1. Ru(0001) with a (2×2) O adlayer at quarter-monolayer coverage in hcp hollows, band of the Al-C stretch of CH3 bonded to Al and Ru (mixed with the symmetric Ru-O stretch of O bonded to Al and three Ru; Al-C stretch of CH3 bonded to Al; the lower in wavenumber of 2 such; one mode per cell) at the reacting site after the step AlMe3 → AlMe2* + Me*, cell area 1.0 nm²: rev-vdW-DF2 (remark: such values missed their lab check in r2SCAN+rVV10; the product may have lower forms) harmonic normal-mode frequency 497 cm-1
2. wurtzite GaN (P63mc), Ca on Ga's site next to Si on Ga's site, charge 0, C1 symmetry, local vibrational mode: the 2nd highest of 9, mainly a stretch of N-Si: RPBE at r2SCAN's lattice mode frequency (harmonic) 785 cm-1
3. bare Al(111), band of the Mo-F stretch of F bonded to Al and Mo (the 2nd highest in wavenumber of 3 such; one mode per cell) at the reacting site after the step MoF6 → MoF5* + F*, 1.1 nm² cell: r2SCAN+rVV10 (remark: such values missed their lab check in r2SCAN+rVV10; the product may have lower forms) harmonic normal-mode frequency 381 cm-1
4. a-HfO2 with 6.7 surface OH sites per nm², band of the O-H stretch of weakly hydrogen-bonded OH bonded to two Hf (the higher in wavenumber of 2 such; one mode per cell) at the reacting site before the step O-HfCl3* + H2O → O-HfCl2(OH)* + HCl (earlier: HfCl4 binds at O-H and loses Cl as HCl), cell area 1.2 nm²: PBEsol (remark: such values missed their lab check in r2SCAN+rVV10; one small patch, and a learned potential made the glass) harmonic normal-mode frequency 3612 cm-1
5. bare molybdenum (110) substrate, band of the symmetric Mo-C stretch of CH bonded to two C and Mo (one mode per cell) at the reacting site after the step aniline → NHPh* + H* (aniline dissociates at a bond to H), cell area 1.1 nm²: rev-vdW-DF2 (remark: such values missed their lab check in r2SCAN+rVV10; the product may have lower forms) harmonic normal-mode frequency 342 cm-1
6. SiO2(101) (α-cristobalite, 4.9 single silanols/nm²), band of the O-H stretch of OH bonded to Hf and Si (one mode per cell) at the reacting site after the step Hf-O-H* + Ti(OMe)4 → Hf-O-Ti(OMe)3* + MeOH (earlier: HfCl4 binds at O-H and loses Cl as HCl, then H2O replaces the grafted group's Cl with OH, releasing HCl (three times)), cell area 1.6 nm²: rev-vdW-DF2 (remark: such values missed their lab check in r2SCAN+rVV10; the product may have lower forms) harmonic normal-mode frequency 3581 cm-1
7. CuAu-I ordered In0.5Ga0.5As (P-4m2, No. 115), Be_Ga–V_As center, In and Ga in alternate (001) planes (the real alloy is mostly random), charge 0, Cs symmetry, local vibrational mode: the 3rd highest of 3: RPBE at r2SCAN's lattice ω_harm (64-site cell, 1 k-point) 290 cm-1
8. zinc-blende GaAs (F-43m), As on Ga's site next to Si on Ga's site, charge +1, Cs symmetry, local vibrational mode: the 2nd highest of 3: RPBE at r2SCAN's lattice (remark: the cell may be too small) ω_harm (64-site cell, 1 k-point) 386 cm-1
9. ordered Hf0.5Zr0.5O2 (Pc, No. 7), C_O–N_O center, polar orthorhombic phase, Hf and Zr in alternate (001) planes, charge +3, at a 4-fold site of O and a 3-fold site of O, C1 symmetry, local vibrational mode: the highest of 3, shared by the defect's C and N: RPBE at r2SCAN's lattice (remark: its lab check passed, but had no case like this; the structure may be metastable in r2SCAN) mode frequency (harmonic) 1389 cm-1
10. rhombohedral perovskite lanthanum aluminum oxide, N_O–N_O center, charge +3, C1 symmetry, local vibrational mode: the only one, mainly a stretch of N-N: HSE06 at r2SCAN's lattice (remark: its lab check passed, but had no case like this) mode frequency (harmonic) 1992 cm-1
11. a-InGaZnO4 with 6.9 surface OH sites per nm², band of the Si-O stretch of O bonded to Ga and Si (one mode per cell) at the reacting site after the step O-SiH2(NEt2)* + H2O → O-SiH2(OH)* + HNEt2 (earlier: SiH2(NEt2)2 binds at O-H and loses NEt2 as HNEt2), cell area 1.2 nm²: r2SCAN+rVV10 (remark: such values missed their lab check in r2SCAN+rVV10; one small patch, and a learned potential made the glass; the product may have lower forms) harmonic normal-mode frequency 1012 cm-1, harmonic frequency with H replaced by D 1008 cm-1
12. hydroxylated α-Al2O3(0001), with 15.3 bridging OH per nm², band of the O-H stretch of hydrogen-bonded OH bonded to two Al (one mode per cell) at the reacting site after the step O-H* + RuCp2 → O-Ru(C5H5)* + CpH, 1.4 nm² cell: rev-vdW-DF2 (remark: such values missed their lab check in r2SCAN+rVV10; the product may have lower forms) harmonic normal-mode frequency 3602 cm-1
13. aluminum nitride, B_Al–Ge_Al center, charge -1, Cs symmetry, local vibrational mode: the only one, mainly a stretch of N-B: r2SCAN mode frequency (harmonic) 1332 cm-1, harmonic LVM frequency for ¹⁰B instead of ¹¹B at the defect B site 1369 cm-1, mode wavenumber in the harmonic approximation (one N 1.38 Å from the defect's B labelled as ¹⁵N rather than ¹⁴N) 1313 cm-1
14. half a monolayer of O in threefold-hollow sites on W(110), 2×1, band of the C-H stretch of CH3 bonded to N (the lower in wavenumber of 2 such; one mode per cell) at the reacting site after the step SiMe3(NMe2) → SiMe3* + NMe2*, cell area 1.1 nm²: r2SCAN+rVV10 (remark: such values missed their lab check in r2SCAN+rVV10; the product may have lower forms) harmonic normal-mode frequency 2785 cm-1, anharmonic frequency (Morse estimate) 2616 cm-1, harmonic frequency with H replaced by D 2026 cm-1
15. Si(100)-(2×1), with one OH and one H on each dimer, and every OH on the same side of the row, band of the bend of OH bonded to Si (mixed with the Si-O stretch of OH bonded to Si; motion of the slab's own bonds; one mode per cell) at the reacting site after the step O-H* + O-MoO2Cl* → (O)2MoO2* + HCl (earlier: MoO2Cl2 binds at O-H and loses Cl as HCl), 1.2 nm² cell: r2SCAN+rVV10 (remark: the product may have lower forms) harmonic normal-mode frequency 883 cm-1, harmonic frequency with H replaced by D 647 cm-1
16. Si0.5Ge0.5(100)-(2×1):H (one H bonded to each dimer atom), band of the Hf-N stretch of N bonded to two C and Hf (mixed with the rock of CH3 bonded to C; 2 modes per cell) at the reacting site after the step Si-H* + Hf(NEtMe)4 → Si-Hf(NEtMe)3* + HNEtMe, cell area 1.2 nm²: rev-vdW-DF2 (remark: one random arrangement of the alloy; the product may have lower forms) intensity-weighted mean harmonic frequency 570 cm-1